DFT results

When orthorhombic TaAg (space group Cmmm) is calculated with SCAN, the atomic volume is 17.1 Å³/atom.